First-principles data

Crystal & Symmetry & Method & E$_{form}$ [eV atom⁻¹] \\
\hline
La3HfPd12 & P4/mmm & r²SCAN & -0.8 \\
KHS2O7 & P21/c & r²SCAN & -1.5 \\
Pb$_3$Li$_4$O$_8$ & R$\bar{3}$m & r²SCAN & -1.4 \\
AcUZrO6 & P-31c & r2SCAN+U & -3.7 \\
PdRhNb$_{14}$ & Cmmm & r²SCAN & -0.1 \\
Zn$_6$Ca$_2$Ge$_3$ & P$\bar{6}$2m & r²SCAN & -0.4 \\
K$_3$FrS$_2$ & Pmc2$_1$ & r2SCAN+rVV10 & -1.2 \\
KFr$_3$Te$_2$ & P$\bar{4}$m2 & r2SCAN+rVV10 & -1.1 \\
InPtIrSc & I$\bar{4}$m2 & r²SCAN & -0.9 \\
AmCu$_2$Sr$_2$TlO$_7$ & Pmm2 & r2SCAN+U & -2.1 \\
Zn$_8$AuSc$_3$ & R3m & r²SCAN & -0.4 \\
Ni$_2$Zr$_2$Ge & C2/c & r²SCAN & -0.6 \\